Calculated properties

Q: What does r²SCAN ΔSCF on r²SCAN+rVV10 geometries give for a C atom (bonded to 3 H and C; one of 6 alike) of intact adsorbed 2,2,6,6-tetramethyl-3,5-heptanedione (enol) on OH-terminated amorphous Al2O3 (7.2 OH nm⁻²) (surface concentration Γ = 0.45 nm⁻²) (remark: its lab check passed, but had no case like this; one small patch, and a learned potential made the glass; the surface is metastable, as it has a lower form)?
A: The C 1s binding energy (referenced to the vacuum level of the adsorbate-free surface, calibrated to one measured line) is 290.08 eV.

Q: What does r²SCAN ΔSCF on r²SCAN+rVV10 geometries give for a C atom (in a molecule with no bond to the surface; bonded to 2 C and 2 Co) of intact adsorbed dicobalt hexacarbonyl tert-butylacetylene on OH-terminated α-cristobalite SiO2(101) bearing 4.9 single Si–OH groups per square nanometer (surface concentration Γ = 0.61 nm⁻²) (remark: not checked against measurements)?
A: The core-level C 1s binding-energy shift (relative to C bonded to 2 C and 2 Co in gaseous CCTBA) is -0.39 eV, the initial-state part of the C 1s shift (relative to C bonded to 2 C and 2 Co in gaseous CCTBA) is 0.14 eV and the final-state (screening) part of the C 1s shift (relative to C bonded to 2 C and 2 Co in gaseous CCTBA) is -0.53 eV.

Q: What does r²SCAN+rVV10 give for the ligand transfer F* + AlCl(CH3)2 → Cl* + AlF(CH3)2, which hands Cl to a top Al atom (originally bonded to 5 F) on α-AlF3(11-20) (1.39 nm² cell) (remark: not checked against measurements)?
A: The E_ads before reaction (negative = bound) is -2.00 eV, the ΔE (separated reactants → separated products) is 0.05 eV, the reaction energy with products still adsorbed, relative to the separated reactants is -2.07 eV and the desorption energy of the gaseous reaction product is 2.12 eV.

Task: estimate the PBE0-D3(BJ)/SMD//B3LYP-D4 with no outer waters result for the aqueous conversion of [Mn(C2O4)(OH)(H2O)3]⁻ (octahedral, sextet, ligand bound by 2 carboxyl O) to [Mn(C2O4)(OH)(H2O)2]⁻ (trigonal bipyramidal, sextet, ligand bound by 2 carboxyl O) (balanced by liquid water; ligand, in any protonation state: oxalate) (remark: not checked against measurements).
Answer: standard Gibbs free energy change at 25 °C -6.4 kJ mol⁻¹

Task: estimate the B3LYP-D4/C-PCM result for ScF2(H2O)-OSc(OH)2(H2O) in water (pre-attack state, target bond denoted by the dash).
Answer: Sc(central)–O(leaving) bond length 2.050 Å

Q: What does harmonic transition-state theory on RPBE//rev-vdW-DF2 give for I transfer to the surface (TaI5* → TaI4* + I*) on the Al-terminated Al3Ta(110) slab with a preadsorbed H layer of 17.2 atoms nm⁻² (periodic surface cell of 1.4 square nanometres) (remark: the surface itself rearranges; it may split as it lands; the search may have missed a lower arrangement of the layer; may include a further rebuilding of the surface; may be too fast, as any rise to the separated fragments isn't counted)?
A: The log10 of the forward rate constant in s⁻¹ at 200 °C is 10.7, the log10 of the forward rate constant in s⁻¹ at 300 °C is 11.0 and the log10 of the forward rate constant in s⁻¹ at 400 °C is 11.1.

Task: estimate the DD-r²SCAN result for the F_i-Mg_Zn associate in IGZO (InGaZnO4) (P2/m) (ordered cation arrangement, net magnetization 2 μB (q = +1), 1 μB (q = 0), local-minimum rather than ground-state structure for q = 0) (remark: the same atoms are lower as another defect; the spin is unsure; from an extrapolated curve; such values missed their lab check).
Answer: structural relaxation energy of the q = +1 state from the atomic positions of the q = 0 state 1.24 eV and S (q = +1, from the q = 0 geometry) 41

Task: estimate the RPBE//r²SCAN+rVV10 result for the reaction Si-H* + Ti(C5Me5)(OMe)3 → Si-Ti(C5Me5)(OMe)2* + MeOH (ligand exchange on a hydrogen-ended surface) on Si(100)-(2×1), with one H on each dimer atom (1.18 nm² cell) (remark: not checked against measurements).
Answer: adsorption energy E_ads of the reactant (negative = exothermic) 0.69 eV, reaction energy with reactants and products at infinite separation 1.63 eV, reaction energy at the best site found, after byproduct desorption and relative to the separated reactants 1.54 eV, relative energy of the adsorbed product state before desorption (separated reactants = 0) 2.29 eV and ΔE for desorption of the volatile product -0.67 eV

Q: What does r²SCAN + Landauer transport give for magnesium at the Σ3 (111) coherent twin boundary with a [1-10] tilt axis in fcc rhodium (substitutional at Rh site, 3.2 solute atoms/nm²) (remark: this method missed its lab check on pure metals' clean boundaries; may not be converged)?
A: The ΔγGB (specific resistance change from the clean GB) is 0.221 fΩ m², the RA is 0.295 fΩ m², the average reflection probability R is 39.5 % and the Landauer conductance per unit area is 1.339 ×10¹⁵ S/m².

Task: estimate the ωB97M-V/C-PCM//B3LYP-D4 result for Si-O bond scission in Si(OSiH3)(CH3)2-OSiH3 (low-k SiCOH cluster model) by aqueous HF2⁻ in the presence of NH4⁺ (with 3 extra water molecules treated explicitly, 1 mol L⁻¹ preassembled etchant, via an associative pathway) (remark: this method missed its lab check).
Answer: effective activation Gibbs energy at 25 °C (maximum rise above the lowest preceding minimum, reactants included) 87.2 kJ mol⁻¹ and per-bond log10 TST rate (rate in s⁻¹) for 1 M preassociated etchant at T = 25 °C -2.5

Q: What does r²SCAN-D4//ωB97X-D3(BJ) give for the gas-phase protolysis Al(CH3CH(CH3)O)(CH3)2 + CH3SH → Al(CH3CH(CH3)O)(CH3S)(CH3) + CH4 (remark: the same calculation in ωB97M-V missed its lab check on activation energies)?
A: The singlet TS enthalpy relative to isolated reactants (T = 298 K) is -1.0 kJ mol⁻¹.

Q: What does HSE06 on r²SCAN geometries give for an O atom (bonded to 3 Ga; 3.25 Å from the defect) at interstitial H (charge -1; as a hydroxyl; nearest metals Ga at 2.5 Å, Ga at 2.8 Å, Ga at 2.8 Å, Ga at 2.8 Å and Zn at 3.2 Å) in a-GaZnO (Ga:Zn = 5:1) (remark: such values missed their lab check; a learned potential made the glass; metals trap two of the electrons)?
A: The C_Q(¹⁷O) is 6.17 MHz.

Q: What does r²SCAN-D4/SMD//B3LYP-D4 give for the aqueous cleavage of the Si-Si bond of SiH3-SiH3 (a cluster model of silicon) by water (2 further explicit waters, in pure water, direct path with no adduct) (remark: this method missed its lab check)?
A: The effective activation Gibbs energy at 25 °C (maximum rise above the lowest preceding minimum, reactants included) is 138.5 kJ mol⁻¹ and the lg(k/s⁻¹) per bond from Eyring theory in pure H2O at 25 °C is -11.5.

Q: What does rev-vdW-DF2 give for the reaction HCOOH* → CHOH* + O* on Ru(10-15) precovered with 2.2 tmm per nm² (1.35 nm² cell, tmm: trimethylenemethane) (remark: the layer has a lower arrangement that the search missed; counts from the reactant's rearranged layer; the search may have missed a lower arrangement of the layer)?
A: The oxygen-carbon distance in the activated complex (bond being broken) is 1.92 Å, the absolute value of the transition-state imaginary frequency, frozen slab is 391 1/cm, the q_Bader(ads) at the TS is -0.79 e and the ZPE correction to Ea,fwd is -0.03 eV.

Task: estimate the rev-vdW-DF2//r²SCAN+rVV10 result for the reaction O-H* + TiCl4 → O-TiCl3* + HCl (first ligand exchange) on Ge(100)-(2×1), with one OH and one H on each dimer, and every OH on the same side of the row (1.28 nm² cell) (remark: not checked against measurements).
Answer: E_ads before reaction (negative = bound) -1.04 eV, energy of the separated products relative to the separated reactants -0.45 eV, energy change from separated reactants to products still adsorbed on the surface -0.70 eV and energy cost of desorbing the gaseous product from the surface 0.26 eV

Q: What does PBE0-D3(BJ)/SMD//B3LYP-D4 give for the aqueous cleavage of the In-O bond of In(OH)2(H2O)-OZn(OH)(H2O)2 (a cluster model of an oxide of In, Ga, Zn or Sn, such as IGZO or ITO) by HF2⁻ (3 further explicit waters, etchant at 1 mol/L, an alternative to the lowest path found, a path on which the metal first binds the new group) (remark: this method missed its lab check; the metal has fewer neighbors than in many solids, so may react far more easily than its film; the metal may hold too few waters; ωB97M-V's barriers on metals are below measured ones; forms with a further bridge, which can be much lower, were left out)?
A: The effective activation Gibbs energy at 25 °C (maximum rise above the lowest preceding minimum, reactants included) is 25.0 kJ mol⁻¹.